When C on N's site next to C on N's site in wurtzite AlN (space group P63mc) (in its lowest form at each charge) is calculated with HSE06 hybrid DFT (remark: the spin is unsure; not checked against measurements), the change in charged-state formation energy at EF = VBM, q = +2, hydrostatic ΔV/V = -1.5% is 230 meV, the change in charged-state formation energy at EF = VBM, q = +2, hydrostatic ΔV/V = +1.5% is -231 meV, the E_form(ε_biax = -2%) − E_form(ε_biax = 0), (001) plane, q = +2, EF = EV is 109 meV, the E_form(ε_biax = +2%) − E_form(ε_biax = 0), (001) plane, q = +2, EF = EV is -213 meV, the strain-induced shift in formation energy for the lowest-energy defect orientation, uniaxial stress along [100], -1% strain, q = +2, EF = E_VBM is -16 meV and the strain-induced shift in formation energy for the lowest-energy defect orientation, uniaxial stress along [100], +1% strain, q = +2, EF = E_VBM is -45 meV.
When an In atom (bonded to 5 O; 3.89 Å from the defect) at an O vacancy holding two H (charge 0; as two H on metals; the missing O was bonded to 1 In, 1 Ga and 2 Zn; nearest metals Ga at 1.6 Å, Zn at 1.9 Å, In at 2.5 Å, Zn at 2.7 Å and Zn at 3.4 Å) in amorphous In-Ga-Zn oxide (In:Ga:Zn = 4:2:3) is calculated with LAK on r2SCAN geometries (remark: such values missed their lab check, which had only other elements; a learned potential made the glass), the nuclear quadrupole interaction constant C_Q(¹¹⁵In) is 235 MHz.
When Pca2₁ ZrO2 with 6.25% Er on cation sites, compensated by vacancies on 1.56% of O sites (epitaxially strained to the (001) plane of the polar phase at +2% biaxial strain, in its own lowest-energy orientation, single Zr30Er2O63 SQS) is calculated with DFT-LDA (remark: not checked against measurements), the energy relative to the polar orthorhombic Pca2_1 film is -12.7 meV per formula unit.
We ran B3LYP-D4/C-PCM with no outer waters on [Hf(C6H5O)(OH)5]²⁻(aq) (octahedral, singlet, ligand bound by 1 phenolic O; ligand, in any protonation state: phenolate) and found that its bond length from Hf to the phenolic O of the ligand is 2.135 Å, its shortest Hf–OH bond length is 2.100 Å and its maximum Hf–OH bond distance is 2.114 Å.